DFT results

δ′-NbN (P63/mmc) (+1.6% biaxial strain in the (0001) plane) was studied in DFT-PBEsol, where its out-of-plane strain ε⊥ for the (0001) orientation equals -0.866 %.